Crystal, Case, Functional, Remark, Result
crystalline Ti on amorphous HfO2 with 2 O/nm² between them, -, DFT-r2SCAN, a learned potential made the glass, work function Φ of the detached electrode 4.049 eV; unrelaxed Wad 4.645 J/m^2
Ba₀.₅Pb₀.₅Sn₀.₅Ge₀.₅O₃/LaInO₃ heterojunction grown on LaScO₃(001), -, a dielectric-dependent hybrid + SOC, -, valence-band offset (Ba₀.₅Pb₀.₅Sn₀.₅Ge₀.₅O₃ minus LaInO₃) -0.227 eV; computed band gap Eg of Ba₀.₅Pb₀.₅Sn₀.₅Ge₀.₅O₃ 1.860 eV; computed band gap Eg of LaInO₃ 4.882 eV
B-for-Si substitution at the C49-TiSi₂(010)//Si(001) interface, incorporated dose: 1.69x10^14 at/cm2, DFT-r2SCAN, another sort of site lies lower; the contact is strongly strained; the reference site may not be converged; an idealized interface; this method failed its lab check, interfacial segregation energy (Si bulk reference) -0.58 eV; energy change on moving the dopant from bulk C49-TiSi₂ to the interface 0.46 eV; E_seg(from bulk Si) − E_seg(from bulk C49-TiSi₂) -1.04 eV
monoclinic Ca₃WO₆(10-1)/orthorhombic Sb₂Se₃(100) heterojunction, -, r²SCAN+rVV10 with HSE06 band edges, -, valence-band offset (Ca₃WO₆ minus Sb₂Se₃) -2.29 eV; conduction-band offset (Ca₃WO₆ minus Sb₂Se₃) 0.98 eV